{"formula": "cubic TiTaW₂", "sg": "F4̄3m, cubic", "case": "neutral O in an interstitial position (Oᵢ), simulation box of 32 atoms", "xc": "r²SCAN", "largest atomic shift in the host crystal [angstrom]": 0.361}
{"formula": "tetragonal VRu₃Si₂", "sg": "P4/mmm, tetragonal", "case": "neutral Ru monovacancy (v_Ru) (14-fold site), pure-element reservoirs, 24-atom supercell", "xc": "HSE06", "remark": "doubtful: it includes the strain energy of another functional's geometry", "formation enthalpy [eV]": 2.83}
{"formula": "wolframite-type MgWO₄", "sg": "P2/c, monoclinic", "case": "Cd-for-W substitution (Cd_W), 1 in every 4 substituted", "xc": "r²SCAN", "total magnetic moment per cell [Bohr magnetons]": 4, "largest single-site spin moment (m_max) [Bohr magnetons]": 0.935}
{"formula": "PdCu", "sg": "R-3m", "case": "(11-20) surface, 9.4 Å film", "xc": "r2SCAN+SOC", "work function Φ [eV]": 4.58}
{"formula": "BeZnHg3Te5", "sg": "Pm", "xc": "LC-ωPBE", "onset of the high-absorption region (α ≥ 10/μm) [eV]": 5.817, "reflectivity R(λ = 589 nm) [%]": 15.40, "refractive index at a wavelength of 589 nm": 2.292, "extinction coefficient κ (λ = 589 nm)": 0.000, "refractive index at a wavelength of 193 nm": 3.197, "extinction coefficient κ (λ = 193 nm)": 0.479}
{"formula": "CaScAuTe3", "sg": "P21/m", "case": "(010) surface, 10.3 Å film", "xc": "HSE06", "remark": "doubtful: it includes the strain energy of another functional's geometry", "E_surf [J/m2]": 0.55}
{"formula": "orthorhombic MgLaNO", "sg": "Pmc2₁, orthorhombic", "case": "Al-for-Mg substitution (Al_Mg), 1 in every 8 substituted", "xc": "r²SCAN", "a-axis length [angstrom]": 3.924, "b [angstrom]": 5.971, "c lattice constant [angstrom]": 5.504, "mean distance between the dopant and its 4 nearest neighbours [angstrom]": 1.870, "per-atom volume change ΔV/V0 [%]": -1.678}
{"formula": "MgNi₂In", "case": "thin film exposing the (101̄0) face, with a thickness of about 11 Å, orientation given in the ordered crystal's own axes", "xc": "BEEF-vdW", "work function Φ [eV]": 4.63}
{"formula": "CuCd2InS4", "sg": "I-42m", "case": "(100) surface, 14.1 Å film", "xc": "PBEsol", "E_vac − E_VBM [eV]": 4.94}
{"formula": "trigonal LiAcSbH", "sg": "P3m1, trigonal", "case": "neutral H monovacancy (V_H), simulation box of 32 atoms", "xc": "r²SCAN", "total magnetic moment per cell [Bohr magnetons]": 1, "largest single-site spin moment (m_max) [Bohr magnetons]": 0.039}
{"formula": "rhombohedral CaCr₂HfO₆", "sg": "R3, rhombohedral", "case": "neutral Cr monovacancy (V_Cr) (site 2 of 2), simulation box of 40 atoms", "xc": "HISS", "calculated ε(lowest unoccupied) − ε(highest occupied) [eV]": 3.646, "total magnetic moment per cell [Bohr magnetons]": 0.000, "largest single-site spin moment (m_max) [Bohr magnetons]": 2.581}
{"formula": "(110)-oriented tetragonal Ca₅Ga surface", "sg": "P4/mmm, tetragonal", "case": "film thickness 10.6 Å", "xc": "optB88-vdW", "remark": "doubtful: it includes the strain energy of another functional's geometry", "E_surf [J/m2]": 0.73}